DFT results

formula  symmetry  functional  remark  ΔE_mix vs. P1 SiO₂ and P1 GeO₂ [meV/atom]
ordered Si₀.₅Ge₀.₅O₂  P1  MACE-MPA-0 (machine-learned potential)  -  8.010
ordered Si₀.₇₅Ge₀.₂₅O₂  P1  PBEsol+D3  doubtful: it includes the strain energy of another functional's geometry  4.610